{"compound": "InTl₂GaSe₄", "space_group": "P2/m, No. 10", "method": "PET-OMat-S (machine-learned potential)", "G_H [GPa]": 16.89, "Young's modulus E in the Hill approximation [GPa]": 44.52}
{"compound": "Mn₆Ni₂CN", "space_group": "P4/mmm, No. 123", "method": "PET-OMat-S (machine-learned potential)", "G_H [GPa]": 44.60, "Young's modulus E in the Hill approximation [GPa]": 115.3, "elastic stiffness constant C11 [GPa]": 167.5, "elastic stiffness constant C12 [GPa]": 59.74, "elastic stiffness constant C13 [GPa]": 48.93, "elastic stiffness constant C33 [GPa]": 182.6}